Calculated properties

## cubic gallium arsenide, cobalt interstitial defect, charge +1, spin 1, about Td symmetry, nucleus: As with 4 Ga at 2.45 to 2.46 Å, 6.34 Å from the atom with the most spin, mean of 24 alike
DD-PBE0 on HSE06 geometries results
remark: the isotropic part lacks core polarization
⁷⁵As isotropic hyperfine coupling constant a_iso: 1.73 MHz
axial component T of the As-75 hyperfine tensor (A∥ = a_iso + 2T): 0.38 MHz

## (101)-oriented α-cristobalite SiO2 with 4.9 single surface silanol groups per square nanometer, etch step (*O)3SiBr + HCl(g) → (*O)2SiBrCl + *OH (HCl breaking the Si-O back bond), lateral cell size: 1.63 nm²
transition-state theory on r²SCAN+rVV10 results
remark: this method missed its lab check on barriers
log base 10 of the per-second reaction rate constant of the adsorbed species at 25 °C: -20.2
log base 10 of the per-second reaction rate constant of the adsorbed species at 250 °C: -6.4
log base 10 of the per-second reaction rate constant of the adsorbed species at 600 °C: 0.9

## rutile (titanium dioxide), iridium-on-titanium substitution, total magnetic moment 2 μB for q = +3 and 3 μB for q = +2
r2SCAN results
remark: the spin is unsure; the carrier changes its orbital on the way; depends on the cell's size; the host also self-traps holes; from an extrapolated curve; such barriers missed their lab check, and real ones can be far lower
classical hole capture barrier at charge +2 from the configuration coordinate diagram: 0.08 eV
Eb (Marcus), hole capture, q = +2: 0.08 eV

## perovskite SrHfO3 with 1 Na for Sr and 1 F for O in 8 formula units, lowest arrangement found, stress-free, space group Pm, pseudocubic axes a ≤ b ≤ c
PBEsol on r²SCAN+rVV10 geometries results
remark: not checked against measurements
a-axis Born effective charge averaged over the Sr atoms: 2.47 e
average Z*bb(Sr): 2.47 e
mean cc component of the Born effective charge tensor of Sr: 2.51 e
a-axis Born effective charge averaged over the Na atoms: 1.14 e
average Z*bb(Na): 1.22 e
mean cc component of the Born effective charge tensor of Na: 1.22 e

## amorphous In-Ga-Zn-O (In:Ga:Zn = 1:2:1), O atom (bonded to 2 In and 1 Ga; 2.40 Å from the defect) at an O vacancy with one H 3.9 Å away (charge -1; as H on metal; the missing O was bonded to 1 In, 2 Ga and 1 Zn; the metals nearest to the vacant site are Ga at 1.8 Å, In at 2.0 Å, In at 2.2 Å, Zn at 2.5 Å and In at 3.2 Å)
LAK on r²SCAN geometries results
remark: such values missed their lab check; a learned potential made the glass; the structure isn't a minimum in HSE06; metals trap two of the electrons, and in HSE06 such forms are almost never as stable as charge +1
NQCC C_Q for ¹⁷O: 3.38 MHz

## intermediate IM2 in the Si-O bond-breaking reaction of HF2⁻(aq) with the SiO2 model cluster SiF3-OSi(OH)3, 6 further explicit waters, etchant at 1 mol/L, associative path; at this point: adduct
B3LYP-D4/C-PCM results
Si(central)–O(leaving) bond length: 1.722 Å

## (100)-oriented MgO with a clean surface, ligand transfer O* + SOBr2 → O-SOBr* + Br*, which hands Br to a top Mg atom (originally bonded to 5 O), in-plane supercell area: 1.41 nm2
transition-state theory on r²SCAN+rVV10 results
remark: not checked against measurements; the ligand ends on another atom
log10 of the kinetic constant in s⁻¹ for the adsorbed molecule passing over the barrier at 150 °C: 5.1
log10 of the kinetic constant in s⁻¹ for the adsorbed molecule passing over the barrier at 250 °C: 6.5
log10 of the kinetic constant in s⁻¹ for the adsorbed molecule passing over the barrier at 350 °C: 7.5

## ligand-transfer intermediate in the gas-phase reaction PtH(CH3)(CO)2 + SiH4 → PtH2(CO)2 + SiH3CH3, singlet, containing the reactant's Pt–C bond and the product's Pt–H bond but no other reacting bond
ωB97X-D3(BJ) results
interatomic distance R(Pt-C) for the bond cleaved during the reaction: 2.17 Å
Pt-C MBO (bond broken on reaction): 0.72
interatomic distance R(Si-H) for the bond cleaved during the reaction: 2.79 Å
Si-H MBO (bond broken on reaction): 0.07
Pt–H separation for the bond created by the reaction: 1.63 Å
Pt-H Mayer bond order (bond formed by the reaction): 0.74

## hydroxylated (-111) surface of monoclinic HfO2 with 2.3 terminal OH/nm² and 2.3 bridging OH/nm², band of the bend of OH bonded to two Hf (mixed with the symmetric Hf-O stretch of OH bonded to two Hf; antisymmetric Hf-O stretch of O bonded to four Hf; the 7th highest in wavenumber of 7 such; one mode per cell) at the reacting site before the step O-H* + O-Hf(OH)3* → (O)2Hf(OH)2* + H2O (earlier: HfCl4 binds at O-H and loses Cl as HCl, then H2O replaces the grafted group's Cl with OH, releasing HCl (three times)), slab model with a cell area of 1.3 nm²
PBEsol results
remark: not checked against measurements; less sure, as it couples to atoms that were held
per-cell infrared absorption intensity for light polarized normal to the surface: 0.3 km/mol

## SiO2 on strain-free, (001)-oriented Si0.25Ge0.75, O atom (bonded to 2 Si at 1.61 to 1.63 Å with an angle of 138°; 3.3 Å from the defect's centre; 1.4 Å into the amorphous SiO2 from the interface) at a Ge dangling bond (backed by two Si and one Ge) (charge 0; spin moment 1 μB; 0.9 Å into the Si0.25Ge0.75 from the interface) in a stack
r²SCAN ΔSCF on HSE06 geometries results
remark: atoms' shifts narrowly missed their lab check; one small model of the interface; the alloy is an ordered stand-in; the mean of any spin-split line
O 1s XPS peak shift toward higher binding energy from the average position inside the amorphous SiO2 before the defect is introduced: -0.70 eV

## interstitial H in the HfO2/Si(001) interface region, 0.8 Å into the amorphous HfO2 from interface 2, the lower (001) face of Si against HfO2, bonded to 1 O at charge +1, bonded to 2 Hf at charge -1
HSE06 results
remark: one site in one model; one charge is only metastable; its rebonding leaves an atom further out short of a bond; this method missed its lab check; includes rebonding
charge transition level above the Si VBM for 0 → +1, at the fixed geometry of the initial charge state: -0.24 eV
reorganisation energy released in charge state +1 after vertical charge transition from 0: 2.35 eV
total mass-weighted displacement, +1/0: 8.7 amu^½ Å

## the aqueous cleavage of the Ge-Ge bond of Ge(GeH3)(OH)2-GeH3 (a cluster model of germanium) by water, 2 further explicit waters, in pure water, direct path with no adduct
ωB97M-V/SMD//B3LYP-D4 results
remark: this method missed its lab check; in ωB97M-V/SMD it lies below a neighboring minimum, so is no barrier from that side
Gibbs free energy of the second transition state (H transfer) relative to the separated reactants at 25 °C: 125.7 kJ/mol

## rhombohedral Bi2Te3 (space group R-3m), interstitial Co, with the pure elements as reservoirs
rev-vdW-DF2 with HSE06 band edges results
remark: a lower state may be missing; not checked against measurements
ΔHf (EF = E_VBM + Eg/2): 1.31 eV
energetically most favorable charge state, Fermi level halfway between VBM and CBM: 1 e

## hafnium silicate (space group I41/amd), defect pair of an yttrium-on-hafnium substitution and an yttrium-on-hafnium substitution, charge 0, spin 1, about C2h symmetry, nucleus: O with 1 Si at 1.60 Å and 2 Hf at 2.13 to 2.29 Å, 2.67 Å from the atom with the most spin, mean of 4 alike
HSE06 results
isotropic hyperfine interaction with the oxygen-17 nucleus: -1.32 MHz
¹⁷O dipolar hyperfine coupling T (A∥ = a_iso + 2T): -4.19 MHz
spin density integrated over the atom's Voronoi cell: 0.045 electrons
l = 0 projected spin population in the atom's PAW sphere: 0.001 electrons
p-orbital spin population in the atom's PAW sphere: 0.041 electrons

## otherwise bare InN(10-10), reaction GaCl2* + H* → GaCl* + HCl(g) (elimination from an adsorbed fragment; the group's Cl leaves with the other site's H) at two bonded surface atoms (In-H and N-GaCl2), 1.61 nm² simulation cell
RPBE//r²SCAN+rVV10 results
remark: not checked against measurements; the products lie above the transition state; the saddle covers only part of the step; the surface rearranged as it relaxed
energy barrier: 0.36 eV
overall energy barrier including desorption (largest rise from any state to a later one): 1.27 eV

## amorphous Al2O3 with 7.2 F/nm², ligand transfer F* + GeCl4 → Cl* + GeFCl3, which hands Cl to a top Al atom (originally bonded to 2 O and 2 F), in-plane supercell area: 1.11 nm2
transition-state theory on rev-vdW-DF2//r²SCAN+rVV10 results
remark: r2SCAN+rVV10 missed its lab check on barriers; a lower path may exist; one patch of a glass that a learned potential made; the surface is metastable, as it has a lower form
log10 of the rate per vacant site in s⁻¹ for barrier crossing from the gas phase, 1 Torr and 150 °C: -4.3
log10 of the rate per vacant site in s⁻¹ for barrier crossing from the gas phase, 1 Torr and 250 °C: -3.3
log10 of the rate per vacant site in s⁻¹ for barrier crossing from the gas phase, 1 Torr and 350 °C: -2.7
log10 of the kinetic constant in s⁻¹ for the adsorbed molecule passing over the barrier at 150 °C: 1.7
log10 of the kinetic constant in s⁻¹ for the adsorbed molecule passing over the barrier at 250 °C: 3.6
log10 of the kinetic constant in s⁻¹ for the adsorbed molecule passing over the barrier at 350 °C: 4.9

## the reaction AlCl3* + CuCl* → AlCl4* + Cu* on Al/Cu-terminated η2-CuAl(001) (axes b < c < a)
r²SCAN+rVV10//rev-vdW-DF2 results
remark: this method puts whole depositions too far uphill
ΔrE for separately adsorbed species: 0.75 eV

## Fe_4 on ML 1T-HfS2, lowest total energy among the structures sampled, no cluster-surface reaction
PBEsol results
remark: the same calculation in r2SCAN+rVV10 missed its lab check
Eb/n relative to isolated adatoms (positive = attractive): -0.26 eV
reaction energy for cluster(N) → cluster(N−1) + isolated adatom, all adsorbed: -0.11 eV
ΔE per atom relative to bulk metal: 1.24 eV
per-atom atomization energy of the supported cluster, to free atoms and the bare surface: 4.41 eV

## amorphous In-Ga oxide (In:Ga = 1:2), Ga atom (bonded to 4 O; 3.75 Å from the defect) at an O vacancy (charge +2; the missing O was bonded to 2 In and 1 Ga; nearest metals Ga at 2.0 Å, In at 2.1 Å, In at 2.5 Å, In at 3.0 Å and In at 3.2 Å)
r2SCAN results
remark: not checked against measurements; a learned potential made the glass; without the cell's charged background, about 0.2 eV higher per unit of positive charge; with the core hole its sign may differ
Ga 1s XPS binding energy shift (initial-state approximation) referenced to the mean of all Ga sites in the defect-free film: 0.32 eV
initial-state Ga 1s core-level binding energy shift relative to the same atom in the defect-free structure: 0.13 eV

## breaking of the Hf-O bond by aqueous F⁻ in hafnium silicate modeled as the cluster HfF3-OSi(OH)3, 3 extra explicit H2O, [etchant] = 1 M, incoming ligand coordinates to the metal first
LC-ωPBE-D3(BJ)/SMD//B3LYP-D4 results
remark: this method missed its lab check; the change with temperature is unreliable; the metal has fewer neighbors than in many solids, so may react far more easily than its film; the metal may hold too few waters; ωB97M-V's barriers on metals are below measured ones; forms with a further bridge, which can be much lower, were left out
log10(k_Eyring/s⁻¹) per bond at 80 °C with 1 mol/L etchant: 4.7

## H-decorated V_N near the interface between Al2O3 and GaN(0001), 0.9 Å inside GaN from interface 2, Al2O3/GaN on the (000-1) N face
r2SCAN results
remark: one site in one model; a metastable level in HSE06; the passivant doesn't stay bonded at the defect; an unsure charge correction; the same calculation in HSE06 missed its lab check
Fermi level position above the GaN VBM where the stable charge state changes between +4 and +3: 0.22 eV
Fermi level position above the GaN VBM where the stable charge state changes between +3 and +2: 0.15 eV
Fermi level position above the GaN VBM where the stable charge state changes between +2 and +1: 2.30 eV

## reaction AlCl* → Al* + Cl* on Al/Rh-terminated RhAl(110) precovered with 4.9 AlCl per nm², periodic surface cell of 1.01 square nanometres
harmonic transition-state theory on r²SCAN+rVV10//rev-vdW-DF2 results
remark: the same calculation in rev-vdW-DF2 missed its lab check on clean surfaces' barriers; the barrier may be too high, as the path starts above the reactants' lowest state; any barrier to entering the layer is left out
log10 of the reactive sticking probability at 300 °C, assuming no blocking by the layer: 0.0

## the reaction Ni(CH2CHCH2)Cp(g) + 8 HCOOH(g) → Ni(s) + 16 CO(g) + 13 H2(g)
ωB97M(2) with measured sublimation enthalpies results
remark: the same calculation in ωB97M-V missed its lab check
ΔH_rxn(298 K): 12.12 eV

## InP (110) surface, bare before adsorption, with 2.0 × 10¹⁴ O atoms/cm² adsorbed, in-plane supercell area: 1.47 nm2
r²SCAN+rVV10 results
remark: a rebuilt layer, which a real surface needn't reach
initial mean Bader charge on lifted surface P with 2 bonds to added O: -0.82 e
average Bader atomic charge after the modification, for lifted surface P bonded to 2 of the added O: 2.16 e

## amorphous Ga-Zn oxide (Ga:Zn = 1:2), Zn atom (bonded to 4 O; 3.88 Å from the defect) at interstitial H (charge -1; as H on metal; nearest metals Ga at 1.6 Å, Zn at 2.9 Å, Zn at 3.1 Å, Ga at 3.2 Å and Zn at 3.4 Å)
r2SCAN results
remark: such values missed their lab check; a learned potential made the glass; usually not the lowest form at this charge
⁶⁷Zn quadrupolar coupling constant C_Q: 17.6 MHz
quadrupole asymmetry parameter η: 0.80

## aqueous dissociation ([Sn(C2H9N2)(OH)(H2O)2]^2+ = [Sn(C2H8N2)(OH)]^+ + 2 H2O + H^+), ligand, in any protonation state: ethylenediamine
PBE0-D3(BJ)/SMD//B3LYP-D4 with 12 explicit outer waters results
remark: the same calculation in ωB97M-V/SMD missed its lab check; the method's mean absolute error on like measurements is 2.2 log units
acid ionization constant (pK_a) at 25 °C: 3.1

## amorphous In-Ga-Zn-O (In:Ga:Zn = 1:1:4), O atom (bonded to 2 Ga and 2 Zn at 1.84 to 2.25 Å), undefected host, quenched structure no. 6
r²SCAN with semicore states results
remark: such values missed their lab check; a learned potential made the glass
NQCC C_Q for ¹⁷O: -3.86 MHz

## CH3CH2I* → CH3CHI* + H* on Ru(0001) with 2.9 trimethylenemethane units per nm² preadsorbed, 1.02 nm² cell, tmm: trimethylenemethane
optB88-vdW//rev-vdW-DF2 results
remark: the same calculation in rev-vdW-DF2 missed its lab check on clean surfaces' barriers; it binds differently on the clean surface; the clean surface's value is doubtful; further bonds break past the saddle
ETS(covered) − ETS(clean), both relative to the gas phase: 2.40 eV

## InAlP2 (P-4m2) with a substitutional Cd concentration of 6.8×10²⁰/cm³ (6.25% of In lattice sites), non-SOC calculation, ordered alloy host at its undoped r2SCAN lattice constants, periodic neutral impurity array
HSE06 on r²SCAN geometries results
remark: this method missed its lab check
calculated ΔEg on doping (host-like band edges): -0.067 eV

## molybdenum (space group Im-3m), Cu on one Mo site paired with F displaced from the center of a second, vacant Mo site, supercell of 108 sites, pair distance 2.58 Å, ideal sites 2.73 Å apart, 1 shared host neighbour, F with 4 neighbouring Mo
r2SCAN results
relaxation volume difference ΔΩ_rel (pair minus sum of isolated defects): 0.2 Å³
maximum host-atom displacement: 0.08 Å
QTAIM atomic charge q(Cu): -0.35 e
minimum Cu-Mo distance: 2.61 Å
off-centre shift of copper relative to its lattice site: 0.20 Å
QTAIM atomic charge q(F): -0.78 e

## gaseous Si(SiH3)Cl, name: chloro(silyl)silicon
binary-encounter-Bethe (BEB) theory on G0W0 levels//ωB97X-D3(BJ) results
remark: not checked against measurements
total EI cross section (70 eV): 12.0 Å²
total EI cross section (100 eV): 11.1 Å²
total EI cross section (200 eV): 8.11 Å²
total EI cross section (500 eV): 4.46 Å²
total EI cross section (1000 eV): 2.63 Å²

## elementary step CF2* + * → CF* + F* on Ir(100)
rev-vdW-DF2 results
breaking C-F bond distance at the TS: 1.72 Å
transition-state imaginary-mode wavenumber with immobile slab atoms, sign dropped: 313 cm^-1
total net Bader charge of the adsorbed species in the TS geometry: -0.54 e
E_ZPE(TS) − E_ZPE(IS): -0.04 eV